| Crystal | System | Method | Remark | Impurity segregation energy at its preferred segregation site, relative to its preferred site in bulk rhodium (negative if bound) [eV] |
|---|---|---|---|---|
| copper at a Σ5 coincidence-site-lattice symmetric tilt boundary in fcc Rh, (210) plane and [001] tilt axis | areal solute density 1.24 atoms/nm² | RPBE | the same calculation in r2SCAN missed its lab check | -0.20 |